With Meep, on r2SCAN, we obtain for Ge<sub>2</sub>Ir<sub>3</sub>Te (No. 14) a photomask dense-line image contrast of 95.9 % and a best focus (BF) difference between two pitches on the photomask of 5.6 nm.
With Meep, on r2SCAN, we obtain for Ge<sub>5</sub>Ir<sub>3</sub>Y<sub>2</sub> (No. 72) a photomask dense-line image contrast of 95.9 % and a best focus (BF) difference between two pitches on the photomask of 5.5 nm.
With Meep, on r2SCAN, we obtain for HfPt<sub>3</sub>Sc<sub>2</sub> (No. 63) a photomask dense-line image contrast of 93.3 % and a best focus (BF) difference between two pitches on the photomask of 8.7 nm.
Calculations on La9BiP6S2 (P2/m) with Meep, on r2SCAN yield a photomask dense-line image contrast of 96.6 % and a best focus (BF) difference between two pitches on the photomask of 5.8 nm.
With Meep, on r2SCAN with the gap of HSE06, we obtain for LaOSi (No. 166) a photomask dense-line image contrast of 98.0 % and a best focus (BF) difference between two pitches on the photomask of 5.8 nm.
With Meep, on r2SCAN, we obtain for TaCuSi (I4/mmm) a photomask dense-line image contrast of 95.4 % and a best focus (BF) difference between two pitches on the photomask of 5.4 nm.